## Cl-covered ZrN(100) at a coverage of 14.3 Cl atoms/nm², starting from the clean surface, cell area 0.84 nm²
r2SCAN+rVV10 results
remark: a rebuilt layer, which a real surface needn't reach; from a provisional projection; its electronic state is in doubt; the slab may be too thin; this coverage is unstable against its neighbours, or a lower structure was missed
average Cl–Zr ICOHP of added Cl bonded to 1 Zr: -5.70 eV
mean chlorine–zirconium bond order (ICOBI) for added chlorine bound to 1 Zr: 1.14